compound, symmetry, system, theory, remark, result
clean GaSb (110), -, "reaction Si (adatom) + Ga (top layer) → Si (top layer) + Ga (adatom) (an adatom's exchange into the top layer), cell cross-section 1.58 nm² parallel to the surface", r2SCAN+rVV10, not checked against measurements, activation barrier from an intermediate 0.91 eV; reverse activation energy 1.47 eV
wurtzite GaN with Mg on 8.33% of the cation sites and O on 8.33% of the anion sites, -, "stress-free, one quasi-random Ga44Mg4N44O4 cell, uniform polarization reversal through the layered hexagonal structure", r2SCAN+rVV10, -, P_sp (half the switching charge along c) 128.4 μC cm⁻²; average anion displacement relative to the cations 1.266 Å; effective anion charge averaged over the switching path -2.89 e
amorphous InGaZnO4 with a low mass density of 5.53 g cm⁻³, -, "In atom (neighbours O at 2.05, 2.07, 2.11 and 2.12 Å; nearest metal Zn at 3.09 Å; 2.28 Å from the defect) at an O vacancy (charge +1; the missing O was bonded to 1 In, 1 Ga and 2 Zn; nearest metals Ga at 1.8 Å, Zn at 2.0 Å, In at 2.3 Å, Zn at 2.6 Å and Ga at 3.5 Å)", r²SCAN, a learned potential made the glass; this form is never the stable one in HSE06, s-like net spin within the atom's PAW radius 0.015 electrons; p-projected spin density integrated over the atomic PAW sphere 0.006 electrons; d spin density integrated over the atom's PAW sphere 0.005 electrons
a-InGaZnO (In:Ga:Zn = 5:1:6), -, "O atom (neighbours Ga at 1.85 Å (which has 4 O), In at 2.03 Å (5 O), In at 2.18 Å (5 O); 2.85 Å from the defect) at an O vacancy holding one H (charge +1; as H on metal; the missing O was bonded to 3 In; nearest metals In at 2.1 Å, In at 2.3 Å, In at 2.6 Å, In at 2.9 Å and In at 3.3 Å)", LAK on r2SCAN geometries, such values missed their lab check; a learned potential made the glass, electric quadrupole coupling constant C_Q of the O-17 nucleus 4.95 MHz; asymmetry parameter η of the electric field gradient tensor 0.31
orthorhombic Pca2_1 Hf0.5Zr0.5O2 with Al and Ce on 12.5% and 6.25% of the cation sites and compensating V_O on 3.12% of the O sites, -, "zero stress, one Hf13Zr13Al4Ce2O62 SQS supercell, best unconstrained minimum-energy path found for switching 32 f.u.", r2SCAN+rVV10, -, volume per cation at the transition state 33.35 Å3; calculated electronic band gap (at the transition state) 1.73 eV
hydrogen-free a-SiOC containing 9 at.% carbon (Si42C10O64 cell), -, "reaction Si-O + HCl → Si-Cl + H-O of one molecule with one Si-O bond, in the TS for cleavage of one 1.65 Å bond selected for a low saddle-point energy, between the attacked Si (bonded to 3 O, 1 C) and the leaving O (bonded to 2 Si, bond angle 92°)", r2SCAN+rVV10, the glass is a bond-switching model; the highest of 2 saddles, atoms-in-molecules (AIM) charge on the Si undergoing attack 3.11 e; Bader effective charge of the departing O atom -1.55 e; net atomic charge of the molecule's Cl from Bader analysis -0.63 e; Bader charge q(H) of the transferred atom 0.58 e
"bare buckled-dimer Si(100), p(2×2) cell, following fluorine adsorption to 10.2 × 10¹⁴ cm⁻²", -, "removal of one surface atom as SiF4(g), simulation cell with a 1.18 nm² cross-section parallel to the surface", HSE06//r2SCAN+rVV10, "not checked against measurements; a rebuilt layer, which a real surface needn't reach; an upper bound", "energy cost of removal at the easiest site found, with any ligands abstracted from the surface 2.75 eV"
the reaction SiF2I2* → SiF2I* + I* on Si-terminated PtSi(011) (axes b < a < c), -, -, RPBE//rev-vdW-DF2, "the barrier may be too low, as DFT didn't follow the whole path", saddle-point energy with respect to the gaseous reactant 0.56 eV
gaseous V(OiPr), -, name: isopropoxovanadium, PBE0-D3(BJ)//ωB97X-D3(BJ), "the triplet is spin-contaminated, so the true gap may differ much", ΔE_elec(triplet − quintet) 0.61 eV
reaction MoCp2* + O* → Mo(cyclo[CCHCHCHCH])(Cp)* + OH* on Mo(111), -, -, harmonic transition-state theory on r2SCAN+rVV10//rev-vdW-DF2, the same calculation in rev-vdW-DF2 missed its lab check on barriers, base-10 logarithm of the per-site forward rate constant in s⁻¹ at 200 °C and unit coverages 2.8; base-10 logarithm of the per-site forward rate constant in s⁻¹ at 300 °C and unit coverages 4.6; base-10 logarithm of the per-site forward rate constant in s⁻¹ at 400 °C and unit coverages 5.9
amorphous In-Zn oxide (In:Zn = 1:1), -, "O atom (neighbours Zn at 1.91 Å (which has 3 O), In at 2.24 Å (6 O), In at 2.26 Å (5 O), In at 2.43 Å (4 O); 2.39 Å from the defect) at an O vacancy (charge +1; the missing O was bonded to 1 In and 2 Zn; nearest metals Zn at 1.8 Å, In at 2.0 Å, Zn at 2.3 Å, Zn at 3.4 Å and Zn at 3.5 Å)", HSE06 on r2SCAN geometries, not checked against measurements; a learned potential made the glass; this form is never the stable one in HSE06, oxygen-17 isotropic hyperfine coupling (HFC) -51.2 MHz; oxygen-17 principal hyperfine parameter A of smallest magnitude -39.7 MHz; principal value of A(¹⁷O) with the second-largest magnitude -39.8 MHz; principal ¹⁷O hyperfine coupling constant of largest magnitude -74.0 MHz
α-AlF3(11-20), -, "reaction Al* + F* + H2(g) → AlH* + HF(g) at a top Al atom (originally bonded to 5 F), simulation cell with a 1.39 nm² cross-section parallel to the surface", rev-vdW-DF2//r2SCAN+rVV10, not checked against measurements, energy of reaction for ligand uptake 1.63 eV
the reaction CH2OH* → CH2* + OH* on Ni/Si-terminated NiSi(010) (axes b < a < c), -, -, optB88-vdW//rev-vdW-DF2, not checked against measurements, ΔE_r (each adsorbed species calculated separately) -1.37 eV
Mn in place of Ti at the 180° domain wall on (100) in tetragonal BaTiO3, -, "with a and b clamped to SrTiO3, charge 0, defect at (0.5, 0.5, 0.5) of the non-polar parent's cell, one defect per 65 Å² of wall, wall moving held flat", PBEsol on r2SCAN+rVV10 geometries, not checked against measurements, "activation energy for the domain wall to step through the defect (easier direction) 0.325 eV; harder-direction activation barrier for a domain-wall step across the defect 0.325 eV; ΔE_barrier for the DW to pass the defect, overall, easier direction 0.325 eV; overall DW propagation barrier across the defect site (harder direction) 0.325 eV; domain-wall propagation barrier in the absence of the defect, at equal wall area 0.307 eV"
"gallium zinc oxide (amorphous, 1 Ga per 1 Zn)", -, "O atom (bonded to 2 Ga and 1 Zn at 1.83 to 2.03 Å), pristine, quenched model 2", HSE06 on r2SCAN geometries, "such values missed their lab check; a learned potential made the glass; the sign means little, as η is near 1", electric quadrupole coupling constant C_Q of the O-17 nucleus 4.81 MHz
AlH2 adsorbed on Al/Co-terminated CoAl(110), -, -, optB88-vdW//rev-vdW-DF2, the same calculation in rev-vdW-DF2 missed its lab check, energy of formation from Al(s) and H2(g) -1.70 eV
"InAs:Te (F-43m, N_Te = 2.8×10²⁰ cm⁻³, 1.56% of As sites)", -, "ordered doping with neutral centers, lattice parameters constrained to undoped r2SCAN+rVV10 values, excluding spin-orbit coupling", TASK on r2SCAN geometries, not checked against measurements, "scattering potential of the dopant for conduction electrons (product of cell volume and r.m.s. matrix element, wave vector change 0.45 Å⁻¹, 1.25 eV from the band edge) 40 eV Å³"
rutile TiO2, P42/mnm, Ag on Ti's site, r²SCAN, this charge state isn't settled, QTAIM charge of the Ag atom with the defect in the -1 charge state 1.35 e
MoOCl4* + SiH3* → MoOCl3* + SiH3Cl* on Mo3Si(110) (Si termination), -, -, rev-vdW-DF2, this method puts whole depositions too far uphill, ΔE_r (each adsorbed species calculated separately) -0.54 eV
a-InGaZnO (In:Ga:Zn = 1:2:1), -, "Ga atom (bonded to 4 O at 1.85 to 1.87 Å), pristine, quenched model 3", HSE06 on r2SCAN geometries, "such values missed their lab check; a learned potential made the glass; the sign means little, as η is near 1", ⁷¹Ga NMR quadrupolar coupling parameter C_Q 12.6 MHz
gas-phase electron-impact dissociative ionization e + SiCl(OH)3 → Si(OH)3⁺ + Cl + 2e, -, -, PBE0-D3(BJ)//ωB97X-D3(BJ), not checked against measurements, thermodynamic threshold energy at 0 K 11.78 eV
hydroxylated α-Al2O3(0001) slab bearing 15.3 bridging OH per square nanometer of surface, -, "band of the bend of OH bonded to two Al and Hf (the higher in wavenumber of 2 such; one mode per cell) at the reacting site after the step O-H* + HfI4 → O-HfI3* + HI, cell covering 1.4 square nanometres", GGA-PBEsol, not checked against measurements; the product may have lower forms, IR intensity per cell with the field normal to the surface 73 km/mol
oxygen vacancy near the a-ZrO2/a-Al2O3 interface, -, "at a depth of 0.1 Å in amorphous Al2O3 from interface 1, with 1 Al and 2 Zr nearest neighbors", r²SCAN, one site in one model; a nearby site is lower; a lower state of another sort isn't counted; the same calculation in HSE06 missed its lab check, effective correlation energy U_eff at charge state -1 0.59 eV
reaction TiCpCl* → Ti(Cp)* + Cl* on Al-terminated Al3Ti(110), -, -, harmonic transition-state theory on rev-vdW-DF2, this method missed its lab check on barriers, "log10(k_f/s⁻¹) at 200 °C 8.8; log10(k_f/s⁻¹) at 300 °C 9.6; log10(k_f/s⁻¹) at 400 °C 10.1; log10 of the site-normalized backward rate constant in s⁻¹ at unit coverages, 300 °C 10.3"
a 6-atom Pt cluster on graphene, -, "lowest form found, unreacted with the surface", rev-vdW-DF2, the same calculation in r2SCAN+rVV10 missed its lab check, "binding energy per atom relative to isolated adatoms (positive = bound) 1.83 eV; energy to remove one atom from the cluster as an isolated adatom 2.71 eV; ΔE per atom relative to bulk metal 2.21 eV; fragmentation energy, N → 4 + 2 atoms, both fragments adsorbed 3.91 eV; fragmentation energy, N → 3 + 3 atoms, both fragments adsorbed 3.40 eV"
gaseous Ni(CO), -, name: carbonylnickel, ωB97M-V//ωB97X-D3(BJ), "unsure, as CCSD(T) disagrees; the double hybrid and the other functionals disagree", adiabatic IE 7.11 eV
InIrLi2, F-43m, -, PBEsol + Boltzmann transport, the same calculation in r2SCAN missed its lab check, phonon contribution to the electrical resistivity at 295 K 7.38 uOhm cm; phonon contribution to the electrical resistivity at 373 K 9.57 uOhm cm; phonon contribution to the electrical resistivity at 673 K 17.9 uOhm cm
reaction Ta(NH2)Cp(CO)* → TaCp(CO)* + NH2* on N-terminated ε-TaN(10-11), -, -, rev-vdW-DF2, this method missed its lab check, energy barrier for the surface reaction from the adsorbed initial state 0.78 eV
free pair of neutral vanadium and zirconium atoms, -, "lowest state found, head-on (180° c.m. scattering), c.m. energies", scalar-relativistic MP2, "not checked against measurements; less sure, as one determinant describes the pair poorly; far from CCSD(T), as second order isn't enough", closest-approach distance at 1 eV 1.516 Å; closest-approach distance at 3 eV 1.483 Å
decomposition of gaseous CF3OCHF2⁻ (loosely associated fragments) into neutral CF3OCHF and the F⁻ anion, -, parent molecule: difluoromethyl trifluoromethyl ether, ωB97M-V//ωB97X-D3(BJ), not checked against measurements, energy change on dissociation at 0 K 2.40 eV
MoO(HCl)NCl* → MoONCl* + HCl* on the Mo/N-terminated β-Mo2N(001) surface, -, -, harmonic transition-state theory on rev-vdW-DF2, this method missed its lab check on barriers, "log10 of the site-normalized backward rate constant in s⁻¹ at unit coverages, 300 °C 7.7"
free pair of neutral zirconium and platinum atoms, -, "lowest state found, referenced to the free atoms", scalar-relativistic ωB97M-V, "not checked against measurements; lacks spin-orbit coupling, which matters here", interaction potential at an internuclear distance of 1.1 Å 145.3 eV; interaction potential at an internuclear distance of 1.2 Å 88.85 eV; interaction potential at an internuclear distance of 1.3 Å 53.93 eV; interaction potential at an internuclear distance of 1.4 Å 31.95 eV; interaction potential at an internuclear distance of 1.5 Å 17.90 eV; interaction potential at an internuclear distance of 1.6 Å 8.994 eV